DFT results

Task: estimate the PET-OMat-S (machine-learned potential) result for GeHf5N8 in No. 82 (under biaxial strain of +1% in the (001) plane).
Answer: E_strained − E_unstrained 2.094 meV/atom and direction-averaged in-plane stress σ_ip (positive for tension) 2.457 GPa

Q: What does Stillinger-Weber (force field) give for a nanosheet of MoSSe (-2% in-plane biaxial strain)?
A: The E_strained − E_unstrained is 10.34 meV/atom and the mean in-plane 2D stress (positive = tensile) is -2.904 N/m.